Computed values

gaseous Ir(C5Me5)(cod), name: (1,5-cyclooctadiene)(pentamethylcyclopentadienyl)iridium / binary-encounter-Bethe (BEB) theory on Hartree-Fock orbitals with an ωB97M-V threshold (remark: not checked against measurements; Hartree-Fock's electronic state may differ from DFT's) / σ_ion (total, electron impact, 50 eV) 46.6 Å² / σ_ion (total, electron impact, 70 eV) 49.3 Å² / σ_ion (total, electron impact, 100 eV) 48.0 Å² / σ_ion (total, electron impact, 200 eV) 38.1 Å² / σ_ion (total, electron impact, 500 eV) 22.3 Å² / σ_ion (total, electron impact, 1000 eV) 13.5 Å²
gaseous SiMe2I, name: iododimethylsilicon / binary-encounter-Bethe (BEB) theory on Hartree-Fock orbitals with an ωB97M-V threshold (remark: not checked against measurements) / σ_ion (total, electron impact, 50 eV) 14.3 Å² / σ_ion (total, electron impact, 70 eV) 14.4 Å² / σ_ion (total, electron impact, 100 eV) 13.5 Å² / σ_ion (total, electron impact, 200 eV) 10.0 Å² / σ_ion (total, electron impact, 500 eV) 5.62 Å² / σ_ion (total, electron impact, 1000 eV) 3.34 Å²
gaseous HfCp2H, name: bis(cyclopentadienyl)hydridohafnium / binary-encounter-Bethe (BEB) theory on Hartree-Fock orbitals with an ωB97M-V threshold (remark: not checked against measurements; Hartree-Fock's electronic state may differ from DFT's) / σ_ion (total, electron impact, 50 eV) 25.8 Å² / σ_ion (total, electron impact, 70 eV) 26.9 Å² / σ_ion (total, electron impact, 100 eV) 25.9 Å² / σ_ion (total, electron impact, 200 eV) 20.2 Å² / σ_ion (total, electron impact, 500 eV) 11.8 Å² / σ_ion (total, electron impact, 1000 eV) 7.12 Å²
gaseous HfEtCl, name: chloro(ethyl)hafnium / binary-encounter-Bethe (BEB) theory on Hartree-Fock orbitals with an ωB97M-V threshold (remark: not checked against measurements; Hartree-Fock's electronic state may differ from DFT's; the spin-orbit correction may lower a closed shell slightly too much) / σ_ion (total, electron impact, 50 eV) 13.6 Å² / σ_ion (total, electron impact, 70 eV) 13.9 Å² / σ_ion (total, electron impact, 100 eV) 13.2 Å² / σ_ion (total, electron impact, 200 eV) 10.1 Å² / σ_ion (total, electron impact, 500 eV) 5.80 Å² / σ_ion (total, electron impact, 1000 eV) 3.49 Å²
gaseous InH(NH2), name: amidohydridoindium / binary-encounter-Bethe (BEB) theory on Hartree-Fock orbitals with an ωB97M-V threshold (remark: not checked against measurements) / σ_ion (total, electron impact, 50 eV) 6.99 Å² / σ_ion (total, electron impact, 70 eV) 7.33 Å² / σ_ion (total, electron impact, 100 eV) 7.13 Å² / σ_ion (total, electron impact, 200 eV) 5.81 Å² / σ_ion (total, electron impact, 500 eV) 3.56 Å² / σ_ion (total, electron impact, 1000 eV) 2.21 Å²
gaseous ZrCpH, name: (cyclopentadienyl)hydridozirconium / binary-encounter-Bethe (BEB) theory on Hartree-Fock orbitals with an ωB97M-V threshold (remark: not checked against measurements; Hartree-Fock's electronic state may differ from DFT's) / σ_ion (total, electron impact, 50 eV) 16.2 Å² / σ_ion (total, electron impact, 70 eV) 16.7 Å² / σ_ion (total, electron impact, 100 eV) 15.9 Å² / σ_ion (total, electron impact, 200 eV) 12.3 Å² / σ_ion (total, electron impact, 500 eV) 7.12 Å² / σ_ion (total, electron impact, 1000 eV) 4.29 Å²
gaseous Al(dmae), name: (2-dimethylaminoethoxo)aluminium / binary-encounter-Bethe (BEB) theory on Hartree-Fock orbitals with an ωB97M-V threshold (remark: not checked against measurements) / σ_ion (total, electron impact, 50 eV) 16.0 Å² / σ_ion (total, electron impact, 70 eV) 16.8 Å² / σ_ion (total, electron impact, 100 eV) 16.3 Å² / σ_ion (total, electron impact, 200 eV) 12.9 Å² / σ_ion (total, electron impact, 500 eV) 7.58 Å² / σ_ion (total, electron impact, 1000 eV) 4.60 Å²
gaseous Hf(NMe2)3(OH), name: tris(dimethylamido)(hydroxo)hafnium / binary-encounter-Bethe (BEB) theory on Hartree-Fock orbitals with an ωB97M-V threshold (remark: not checked against measurements; Hartree-Fock's electronic state may differ from DFT's) / σ_ion (total, electron impact, 50 eV) 27.1 Å² / σ_ion (total, electron impact, 70 eV) 29.0 Å² / σ_ion (total, electron impact, 100 eV) 28.6 Å² / σ_ion (total, electron impact, 200 eV) 23.0 Å² / σ_ion (total, electron impact, 500 eV) 13.6 Å² / σ_ion (total, electron impact, 1000 eV) 8.29 Å²